We ran HSE06 ΔSCF on r²SCAN+rVV10 geometries on a surface Al atom (bonded to 5 O, and to F of the adsorbate; 1.9 Å below the adsorbate-free surface's top heavy atom) beside intact adsorbed HfF4 on amorphous Al2O3 with 7.2 OH per nm² (coverage 0.90 per nm²) (remark: its lab check passed, but had no case like this; one small patch, and a learned potential made the glass; the surface is metastable, as it has a lower form; its calibration, in a metal, may not carry over; a bond of the surface opens) and found that its Al 2p3/2 core-level binding energy (CLBE, from the surface's pre-adsorption vacuum level, aligned to one measured peak) is 79.84 eV.